First-principles data

r2SCAN run on Ta3W in P2/m finished: calculated energy band gap = 0.00 eV
r²SCAN+U run on Ag3PuI2F6 in C2/m finished: average volume per atom = 21.9 Å³ per atom
r2SCAN run on Zr4Co2In3Ga2 in P2/m finished: mean atoms-in-molecules (AIM) basin volume for Zr = 15.4 Å³, mean atoms-in-molecules (AIM) basin volume for Co = 16.6 Å³, mean atoms-in-molecules (AIM) basin volume for In = 24.6 Å³, mean atoms-in-molecules (AIM) basin volume for Ga = 20.9 Å³
r2SCAN run on MgNbRh2 in Fm-3m finished: absorption cross section per particle volume (C_abs/V) for a small sphere immersed in water, 400 to 700 nm = 9.0 μm²/μm³, absorption cross section per particle volume (C_abs/V) for a small sphere immersed in water, 700 to 1350 nm = 6.4 μm²/μm³